Simulation summary

Crystal, System, Theory, Remark, Result
amorphous In-Ga oxide (In:Ga = 1:2), metal with the most spin at an O vacancy holding one H (charge 0; with one electron trapped on metals), LAK on r2SCAN geometries, not checked against measurements; a learned potential made the glass; the isotropic part lacks core polarization; such forms are almost never the stable ones; some sites may ionize in a larger cell; some sites have a separate and much higher structure than the next lower charge's, isotropic ⁶⁹Ga hyperfine coupling (mean over 14 sites where that is Ga) 2565 MHz; isotropic ⁶⁹Ga hyperfine coupling (lowest of 14 sites where that is Ga) 1434 MHz; isotropic ⁶⁹Ga hyperfine coupling (highest of 14 sites where that is Ga) 3986 MHz; scatter (1σ) of the isotropic ⁶⁹Ga hyperfine coupling (over 14 sites where that is Ga) 851 MHz
amorphous Ga-Zn oxide (Ga:Zn = 1:1), "Ga atom (neighbours O at 1.84, 1.84, 1.85 and 1.95 Å; H at 1.96 Å; nearest metal Zn at 2.84 Å; 1.96 Å from the defect) at an O vacancy with one H 2.5 Å away (charge 0; as H on metal; the missing O was bonded to 1 Ga and 2 Zn; the metals nearest to the vacant site are Ga at 1.6 Å, Zn at 1.7 Å, Zn at 2.3 Å, Ga at 3.2 Å and Ga at 3.4 Å)", LAK on r2SCAN geometries, not checked against measurements; a learned potential made the glass; the isotropic part lacks core polarization; this form is never the stable one in HSE06, isotropic ⁶⁹Ga hyperfine coupling -20.4 MHz; principal ⁶⁹Ga hyperfine value (smallest in size) -16.1 MHz; principal ⁶⁹Ga hyperfine value (middle in size) -22.2 MHz; principal ⁶⁹Ga hyperfine value (largest in size) -23.1 MHz
low-density amorphous structure of InGaZnO4 at 5.24 grams per cubic centimetre, "Ga atom (neighbours O at 1.82, 1.83 and 1.92 Å; nearest metal Zn at 2.85 Å; 1.75 Å from the defect) with the most spin in its sphere at an O vacancy holding one H (charge 0; as H on metal; the missing O was bonded to 1 In, 1 Ga and 1 Zn; nearest metals In at 1.5 Å, Ga at 1.8 Å, Zn at 2.2 Å, Zn at 3.4 Å and Zn at 3.5 Å)", HSE06 on r2SCAN geometries, not checked against measurements; a learned potential made the glass; this method's Ga and In couplings were 30 to 70% too small in two measured radicals; the isotropic part lacks core polarization; this form is never the stable one in HSE06, isotropic ⁶⁹Ga hyperfine coupling 1392 MHz; principal ⁶⁹Ga hyperfine value (smallest in size) 1337 MHz; principal ⁶⁹Ga hyperfine value (middle in size) 1341 MHz; principal ⁶⁹Ga hyperfine value (largest in size) 1499 MHz
amorphous Ga-Zn mixed oxide with a molar Ga-to-Zn ratio of 5:1, "Ga atom (neighbours O at 1.90, 1.91, 1.95, 1.96 and 1.98 Å; nearest metal Ga at 2.81 Å; 2.91 Å from the defect) at an O vacancy holding one H (charge 0; as H on metal; the missing O was bonded to 3 Ga; nearest metals Ga at 1.5 Å, Ga at 2.9 Å, Ga at 3.1 Å, Ga at 3.2 Å and Ga at 3.3 Å)", LAK on r2SCAN geometries, not checked against measurements; a learned potential made the glass; the isotropic part lacks core polarization; this form is never the stable one in HSE06, isotropic ⁶⁹Ga hyperfine coupling 88.0 MHz; principal ⁶⁹Ga hyperfine value (smallest in size) 84.0 MHz; principal ⁶⁹Ga hyperfine value (middle in size) 85.0 MHz; principal ⁶⁹Ga hyperfine value (largest in size) 96.0 MHz
amorphous 1:4:1 indium-gallium-zinc oxide, "Ga atom (neighbours O at 1.85, 1.86, 1.86 and 1.89 Å; nearest metal Ga at 3.17 Å; 4.64 Å from the defect) at an O vacancy holding one H (charge 0; as H on metal; the missing O was bonded to 3 Ga; nearest metals Ga at 1.8 Å, Ga at 2.1 Å, Ga at 2.3 Å, Zn at 2.8 Å and Ga at 3.1 Å)", DFT (r2SCAN), not checked against measurements; a learned potential made the glass; this method's Ga and In couplings were 30 to 70% too small in two measured radicals; the isotropic part lacks core polarization; this form is never the stable one in HSE06, isotropic ⁶⁹Ga hyperfine coupling 147 MHz; principal ⁶⁹Ga hyperfine value (smallest in size) 143 MHz; principal ⁶⁹Ga hyperfine value (middle in size) 144 MHz; principal ⁶⁹Ga hyperfine value (largest in size) 154 MHz
amorphous In-Ga oxide (In:Ga = 1:1), "Ga atom (neighbours O at 1.84, 1.84 and 1.91 Å; H at 1.61 Å; nearest metal Ga at 3.20 Å; 1.61 Å from the defect) at an O vacancy holding one H (charge 0; as H on metal; the missing O was bonded to 1 In and 2 Ga; nearest metals Ga at 1.8 Å, In at 2.1 Å, Ga at 2.8 Å, In at 3.5 Å and Ga at 3.7 Å)", HSE06 on r2SCAN geometries, not checked against measurements; a learned potential made the glass; it may ionize in a larger cell; this method's Ga and In couplings were 30 to 70% too small in two measured radicals; the isotropic part lacks core polarization; this form is never the stable one in HSE06, isotropic ⁶⁹Ga hyperfine coupling 31.2 MHz; principal ⁶⁹Ga hyperfine value (smallest in size) 26.4 MHz; principal ⁶⁹Ga hyperfine value (middle in size) 26.8 MHz; principal ⁶⁹Ga hyperfine value (largest in size) 40.4 MHz
amorphous 1:3:2 indium-gallium-zinc oxide, "Ga atom (neighbours O at 1.80, 1.85, 1.98 and 2.07 Å; nearest metal Ga at 2.73 Å; 4.94 Å from the defect) at an O vacancy (charge +1; the missing O was bonded to 3 Ga; nearest metals Ga at 2.1 Å, Ga at 2.5 Å, Ga at 2.6 Å, Zn at 2.7 Å and Ga at 3.5 Å)", DFT (r2SCAN), not checked against measurements; a learned potential made the glass; this method's Ga and In couplings were 30 to 70% too small in two measured radicals; the isotropic part lacks core polarization; this form is never the stable one in HSE06, isotropic ⁶⁹Ga hyperfine coupling 461 MHz; principal ⁶⁹Ga hyperfine value (smallest in size) 422 MHz; principal ⁶⁹Ga hyperfine value (middle in size) 422 MHz; principal ⁶⁹Ga hyperfine value (largest in size) 539 MHz
amorphous In-Ga-Zn oxide (In:Ga:Zn = 1:1:2), "Ga atom (neighbours O at 1.87, 1.91 and 1.91 Å; nearest metal Zn at 2.89 Å; 3.44 Å from the defect) with the most spin in its sphere at an O vacancy holding one H (charge 0; as H on metal; the missing O was bonded to 2 Ga and 1 Zn; nearest metals Ga at 1.5 Å, Zn at 2.0 Å, In at 3.0 Å, Zn at 3.2 Å and Zn at 3.3 Å)", HSE06 on r2SCAN geometries, not checked against measurements; a learned potential made the glass; this method's Ga and In couplings were 30 to 70% too small in two measured radicals; the isotropic part lacks core polarization; this form is never the stable one in HSE06, isotropic ⁶⁹Ga hyperfine coupling 3420 MHz; principal ⁶⁹Ga hyperfine value (smallest in size) 3344 MHz; principal ⁶⁹Ga hyperfine value (middle in size) 3346 MHz; principal ⁶⁹Ga hyperfine value (largest in size) 3571 MHz